DFT results

Crystal  Symmetry  Functional  Result
VSiO(PO4)2  No. 130  HSE06 hybrid DFT  electronic permittivity 2.76; refractive index 1.66; birefringence 0.023; reflectance below the gap 0.062; electronic polarisability 13.7 Å³ per formula unit
SrNiRuO6  No. 5  r2SCAN+U  energy of formation -1.48 eV/atom